When Mo2Ag2Cu in I4mm (pressure: 4 GPa) is calculated with v2-sregTM, the density of states within about 0.2 eV of the Fermi level is 0.670 states/eV per atom.
When Ga2S2Te in I41md ((110) biaxial strain, ε = +0.75%) is calculated with r²SCAN, the strain normal to the (110) plane is -0.505 %.
When CaAlF6 in Fm-3m (+0.75% axial strain in the [111] direction) is calculated with PET-MAD-S 1.6 (machine-learned potential), the energy relative to the unstrained cell is 0.072 meV/atom and the uniaxial stress, positive in tension is 0.182 GPa.
When CuSnBi in P63mc (pressure: 2 GPa) is calculated with PET-MAD-S 1.6 (machine-learned potential) (remark: without LO-TO splitting), the highest zone-center phonon frequency is 176 cm⁻¹.
We ran r²SCAN+rVV10 on GeAs4STe6 in P-3m1 (remark: without LO-TO splitting) and found that its highest zone-center phonon frequency is 236 cm⁻¹.
When GaAlBAs3 in C2221 is calculated with PBEsol, the mean electron effective mass is 0.34 electron masses.
We ran HSE06 on ordered RbCd0.5Zn0.5As in P-6m2 and found that its theoretical smallest direct gap is 0.343 eV and its hole mass (harmonic mean over directions) is 0.119 m_e.
When Cs3LaLu2S6 in Cm is calculated with PBEsol, the bulk modulus is 44 GPa.
We ran PBEsol on Ca2GeO4 in Ama2 and found that its transverse speed of sound in a polycrystal is 2.908 km/s and its elastic Debye temperature is 411.2 K.
We ran r²SCAN on ScAlWO6 in P312 and found that its mean electron effective mass is 1.25 electron masses.
When Ir4CuAl3 in P4/mmm is calculated with PBEsol, the resistivity at 300 K is 8 μΩ cm.
We ran HSE06 on Co2N in Pnnm ([010], [100] shear strain component = +5.4%) and found that its lowest optical phonon at the zone centre (negative if imaginary) is 53.07 cm⁻¹.
When Mg2Hg3Se3Te2 in R3m (-1.5% biaxial strain in the (0001) plane) is calculated with r²SCAN (remark: without LO-TO splitting), the highest zone-center phonon frequency is 312 cm⁻¹.
When ordered Mo0.75W0.25O3 in Cm is calculated with HSE06 (remark: doubtful: the cell and its end members may not have kept one structure), the energy of mixing from WO3 and MoO3 in the P-421m structure is 2.066 meV/atom.
We ran HSE06 on TaSi in Pnma (+1% axial strain in the [001] direction) (remark: without LO-TO splitting) and found that its highest zone-center phonon frequency is 450 cm⁻¹.
When In2AlN2Sb in P3m1 is calculated with LDA, the volume is 18 Å³ per atom.